DFT results

PBEsol gives rhombohedral Sb4Te3(11-20) (space group R-3m, No. 166) (film 6.5 angstroms in thickness) a surface energy of 0.5 J m⁻².
r2SCAN predicts that hexagonal LaNbSi3(11-20) (space group P6_3/mmc, No. 194) (film 12.4 angstroms in thickness) has a mean NN distance of 2.558 Å, a geometric slab thickness excluding atomic radii of 11.77 Å and a separation of the closest pair of atoms of 2.353 Å.
r2SCAN+SOC gives V_Pt× in trigonal CaPtP (space group P-3m1, No. 164) (54 atoms per supercell) (remark: doubtful) a density of states within about 0.4 eV of the Fermi energy of 0.412 states/eV per atom.
r2SCAN gives a neutral Te vacancy (next to 4 Cd) in Cd2Hg3Se2Te3 (space group Cm) (30-atom cell) a mean radial shift ⟨Δr⟩ of the defect's first neighbours (negative if inward) of -0.189 Å and a largest atomic shift in the host crystal of 0.867 Å.
r2SCAN predicts that V_La× in hexagonal CaLaPt4Sn2 (space group P-6m2, No. 187) (32 atoms per supercell) has a mean radial shift ⟨Δr⟩ of the defect's first neighbours (negative if inward) of -0.065 Å and a largest atomic shift in the host crystal of 0.648 Å.
r2SCAN+D3(BJ)-ATM+SOC predicts that tetragonal ZrTa2Si2(100) (space group P4/mbm, No. 127) (film 10.3 angstroms in thickness) has an electron work function of 4.3 eV.
r2SCAN predicts that Sn_Ge in tetragonal GeSi7 (space group P-4m2, No. 115) (1 in every 4 substituted) has a substitutional energy of 0.6 eV.
r2SCAN+SOC predicts that orthorhombic CuSn2(100) (space group Pnma, No. 62) (film 8.0 angstroms in thickness) has a density of states within about 0.2 eV of the Fermi energy of 0.449 states/eV per atom.